Calculated properties

DFT-HSE06 predicts that WZ indium(III) phosphide (strained +1.5% in shear between [0001] and [1-100]) has a mean nearest-neighbour (NN) spacing of 2.549 Å, a shortest bond length from P to its first coordination sphere of 2.548 Å and a maximum distance from P to its first-shell neighbors of 2.560 Å.
DFT-r2SCAN gives monoclinic Pb₃Sn₂CdTe₆ in C2/m (remark: doubtful: the gap is so narrow that the bands may be inverted) a directional harmonic mean hole mass ⟨1/mh*⟩⁻¹ of 0.141 m_0.
TPSSh gives orthorhombic CdSnSb₂ in Pmm2 (remark: doubtful: it includes the strain energy of another functional's geometry) a configurational energy (I-42d ordering taken as zero) of 16.79 meV atom⁻¹.
GFN1-xTB (tight binding) predicts that monoclinic Ga₅P₃As₂ in C2 has a mean atomic volume of 23.0 Å³/atom.
HSE06+D3 gives monoclinic sulphur in C2/c (under biaxial strain of -0.75% in the (100) plane) a CBM effective mass of 0.97 m_0.
DFT-PBEsol predicts that tetragonal Y₂HfIr₃ in P4/mmm has a mean atomic volume of 18.6 Å³/atom.
DFT-r2SCAN gives orthorhombic Ti₃MoMn₄ in Fmmm a calculated band-gap energy of 0.00 eV.
MACE-MPA-0 (machine-learned potential) gives Ni4VSi3 in Cmm2 a mean atomic volume of 11.4 Å³/atom.
WC gives Pb3Si13 in R3m (at 6 GPa) a near-Fermi-level density of states (DOS, window half-width ≈ 0.4 eV) of 0.163 states/eV per atom.
MACE-MPA-0 (machine-learned potential) gives rhombohedral MgZnSn₂O₆ in R3 (remark: without LO-TO splitting) a highest phonon wavenumber at q = 0 (without LO–TO splitting) of 666 1/cm.
DFT-PBEsol predicts that cubic Ca₂ZnSn in Fm-3m has a reflectivity R(λ = 589 nm) of 52.42 %, an index of refraction at 589 nm of 2.461, an extinction coefficient k at 589 nm of 2.951, an index of refraction at 193 nm of 0.609 and an extinction coefficient k at 193 nm of 1.569.
DFT-r2SCAN gives rhombohedral BaLa₂Ir in R-3m (under biaxial strain of -0.5% in the (0001) plane) a near-Fermi-level density of states (DOS, window half-width ≈ 0.2 eV) of 0.881 states/eV per atom, a total energy per atom referenced to zero strain of 0.450 meV atom⁻¹ and a mean in-plane stress σ∥ (positive = tensile) of -0.309 GPa.
DFT-r2SCAN gives trigonal AlB₂NSb₂ in P3m1 an enthalpy of formation of -0.01 eV atom⁻¹.
DFT-r2SCAN predicts that rhombohedral Ti₃Nb₂V₂N₇ in R3m (at a pressure of 20 GPa) has a unit cell dimension a of 2.941 Å, a c-axis length of 50.98 Å, a ρ of 6.907 g cm⁻³, a mean nearest-neighbour (NN) spacing of 2.067 Å, a shortest bond length from Nb to its first coordination sphere of 2.158 Å and a maximum distance from Nb to its first-shell neighbors of 2.174 Å.
PET-OMAD-S+D3(BJ) (machine-learned potential) gives rhombohedral Cd₃Mg₂Se₄Te in R3m an elastic stiffness constant C44 of 10.41 GPa, a ν_VRH of 0.387, a polycrystalline longitudinal elastic wave velocity vl of 3.652 km/s, a speed of sound (shear waves, polycrystal) of 1.568 km/s and a Debye temperature from elastic constants of 174.6 K.
RPA@r2SCAN predicts that tetragonal Zn₄O₃S in I-42m (remark: doubtful: it includes the strain energy of another functional's geometry) has an enthalpy of formation of -1.50 eV atom⁻¹.